| Formula | Case | Functional | Remark | Reaction energy from the separated reactants to the adsorbed products [eV] | Reaction energy from the separated reactants to the separated products [eV] |
|---|---|---|---|---|---|
| amorphous HfO2 with 6.7 OH per nm² | reaction O-H* + HfCl4 → O-HfCl3* + HCl at a full inhibitor layer of pivalic acid (bound by tBuCOOH + OH* → C5H9O2* + H2O; 3.3 per nm²), 1.19 nm² cell | r2SCAN+rVV10 | not checked against measurements; one patch of a glass that a learned potential made; the inhibitors move aside, over an unknown barrier | -1.09 | -0.28 |